Task: estimate the r2SCAN+rVV10 result for the reaction Si-O + NH3 → Si-NH2 + H-O of one molecule with one Si-O bond in amorphous SiO_x (x = 1.5) in a supercell of composition Si$_{44}$O$_{66}$ (at one 1.63 Å bond picked for a low transition state, with the attacked Si bonded to 3 O and 1 Si, and the leaving O to 2 Si at an angle of 157° to the bond) (remark: the glass is a bond-switching model).
Answer: ZPE correction to the energy of the reactant complex (relative to the isolated molecule and pristine glass) 0.09 eV and ΔZPE of reaction (vs. free molecule + bare glass) 0.08 eV

Q: What does r2SCAN+rVV10 give for the reaction Si-O + HBr → Si-Br + H-O of one molecule with one Si-O bond in vitreous La$_{2}$Si$_{2}$O$_{7}$ (at one 1.66 Å bond picked as typical, with the attacked Si bonded to 4 O, and the leaving O to 2 Si at an angle of 118° to the bond) (remark: a learned potential made the glass; other bonds change too)?
A: The ZPE correction to the energy of the reactant complex (relative to the isolated molecule and pristine glass) is 0.08 eV and the ΔZPE of reaction (vs. free molecule + bare glass) is 0.16 eV.

Q: What does r2SCAN+rVV10 give for the reaction Ti-O + CH3OH → Ti-OCH3 + H-O of one molecule with one Ti-O bond in vitreous TiO$_{2}$ (at one 1.84 Å bond picked for a low transition state, with the attacked Ti bonded to 6 O, and the leaving O to 2 Ti at an angle of 101° to the bond) (remark: a learned potential made the glass; other bonds change too; includes a lasting rearrangement of the glass)?
A: The ZPE correction to the energy of the reactant complex (relative to the isolated molecule and pristine glass) is 0.13 eV, the transition-state ΔZPE with respect to the free molecule and the bare glass is 0.10 eV and the ΔZPE of reaction (vs. free molecule + bare glass) is 0.09 eV.

Task: estimate the r2SCAN+rVV10 result for the reaction Ge-O + HBr → Ge-Br + H-O of one molecule with one Ge-O bond in amorphous GeO2 (at one 1.74 Å bond picked for a low transition state, with the attacked Ge bonded to 4 O, and the leaving O to 2 Ge at an angle of 131° to the bond) (remark: a learned potential made the glass).
Answer: ZPE correction to the energy of the reactant complex (relative to the isolated molecule and pristine glass) 0.05 eV

Q: What does r2SCAN+rVV10 give for the reaction Si-O + HCl → Si-Cl + H-O of one molecule with one Si-O bond in amorphous SiO_x (x = 1.75) in a supercell of composition Si$_{40}$O$_{70}$ (at one 1.64 Å bond picked for a low product, with the attacked Si bonded to 3 O and 1 Si, and the leaving O to 2 Si at an angle of 139° to the bond) (remark: the glass is a bond-switching model)?
A: The ZPE correction to the energy of the reactant complex (relative to the isolated molecule and pristine glass) is 0.08 eV and the ΔZPE of reaction (vs. free molecule + bare glass) is 0.14 eV.

Task: estimate the r2SCAN+rVV10 result for the reaction Ge-S + NH3 → Ge-NH2 + H-S of one molecule with one Ge-S bond in amorphous GeS2 (at one 2.21 Å bond picked as typical, with the attacked Ge bonded to 4 S, and the leaving S to 2 Ge at an angle of 99° to the bond) (remark: a learned potential made the glass).
Answer: ZPE correction to the energy of the reactant complex (relative to the isolated molecule and pristine glass) 0.10 eV, transition-state ΔZPE with respect to the free molecule and the bare glass -0.07 eV and ΔZPE of reaction (vs. free molecule + bare glass) -0.01 eV

Task: estimate the r2SCAN+rVV10 result for the reaction Si-N + CH3OH → Si-OCH3 + H-N of one molecule with one Si-N bond in amorphous Si2N2O (at one 1.69 Å bond picked as typical, with the attacked Si bonded to 1 O and 3 N, and the leaving N to 3 Si at angles of 90° and 156° to the bond) (remark: a learned potential made the glass; other bonds change too).
Answer: ZPE correction to the energy of the reactant complex (relative to the isolated molecule and pristine glass) 0.17 eV

Task: estimate the r2SCAN+rVV10 result for the reaction Se-Se + H2O → Se-OH + H-Se of one molecule with one Se-Se bond in vitreous As$_{2}$Se$_{3}$ (at one 2.36 Å bond picked for a low product, with the attacked Se bonded to 1 Se and 1 As, and the leaving Se to 1 Se and 1 As at an angle of 108° to the bond) (remark: a learned potential made the glass).
Answer: ZPE correction to the energy of the reactant complex (relative to the isolated molecule and pristine glass) 0.05 eV and ΔZPE of reaction (vs. free molecule + bare glass) -0.02 eV

Task: estimate the r2SCAN+rVV10 result for the reaction B-O + CH3OH → B-OCH3 + H-O of one molecule with one B-O bond in borophosphosilicate glass (Si$_{28}$B$_{6}$P$_{4}$O$_{75}$, B:P:Si = 3:2:14) (at one 1.36 Å bond picked as typical, with the attacked B bonded to 3 O, and the leaving O to 1 B and 1 Si at an angle of 139° to the bond) (remark: the glass is a bond-switching model; other bonds change too).
Answer: ZPE correction to the energy of the reactant complex (relative to the isolated molecule and pristine glass) 0.12 eV

Task: estimate the r2SCAN+rVV10 result for the reaction Si-CH3 + HBr → Si-Br + CH4 of one molecule with one Si-CH3 bond in organosilicate glass (SiCOH) with CH3/Si = 1/3 (Si$_{30}$C$_{10}$O$_{55}$H$_{30}$ model) (at one 1.83 Å bond picked as typical, with the attacked Si bonded to 3 O and 1 C, and the leaving C to 3 H and 1 Si at angles of 110°, 111° and 111° to the bond) (remark: the glass is a bond-switching model).
Answer: ZPE correction to the energy of the reactant complex (relative to the isolated molecule and pristine glass) 0.05 eV, transition-state ΔZPE with respect to the free molecule and the bare glass 0.04 eV and ΔZPE of reaction (free gas + empty glass → reacted glass + gas-phase by-product) 0.08 eV

Q: What does r2SCAN+rVV10 give for the reaction Si-H + HBr → Si-Br + H2 of one molecule with one Si-H bond in hydrogenated a-Si containing 10 atomic percent hydrogen (represented by H$_{12}$Si$_{108}$) (at one 1.49 Å bond picked for a low transition state, with the attacked Si bonded to H at 1.49, Si at 2.37, Si at 2.42 and Si at 2.48 Å, and the leaving H to 1 Si) (remark: a learned potential made the glass; some cells of the glass have a lower form)?
A: The ZPE correction to the energy of the reactant complex (relative to the isolated molecule and pristine glass) is 0.04 eV and the ΔZPE of reaction (free gas + empty glass → reacted glass + gas-phase by-product) is -0.07 eV.

Task: estimate the r2SCAN+rVV10 result for the reaction Si-C + HCl → Si-Cl + H-C of one molecule with one Si-C bond in amorphous SiC:H with a hydrogen content of 42 at.% (simulation cell Si$_{40}$C$_{44}$H$_{60}$) (at one 1.88 Å bond picked as typical, with the attacked Si bonded to 4 C, and the leaving C to 2 H and 2 Si at angles of 107°, 108° and 111° to the bond) (remark: the glass is a bond-switching model).
Answer: ZPE correction to the energy of the reactant complex (relative to the isolated molecule and pristine glass) 0.05 eV, transition-state ΔZPE with respect to the free molecule and the bare glass 0.13 eV and ΔZPE of reaction (vs. free molecule + bare glass) 0.19 eV